Task: estimate the DFT-LDA result for La2O3 in R-3c.
Answer: structural energy difference relative to the P-3m1 form 69.76 meV per atom

Q: What does DFT-LDA give for barium silicide in P6/mmm (remark: doubtful: it includes the strain energy of another functional's geometry)?
A: The structural energy difference relative to the P-3m1 form is 17.67 meV per atom.

Task: estimate the HISS result for Sc₃C₂ in R-3c (remark: doubtful: it includes the strain energy of another functional's geometry).
Answer: structural energy difference relative to the P-3m1 form 80.65 meV per atom

Q: What does DFT-LDA give for niobium hemicarbide in Pnnm (remark: doubtful: it includes the strain energy of another functional's geometry)?
A: The structural energy difference relative to the P-3m1 form is -18.67 meV per atom.

Task: estimate the PET-OMAD-S (machine-learned potential) result for MgZn₂O₃ in Imm2.
Answer: structural energy difference relative to the P-3m1 form -26.75 meV per atom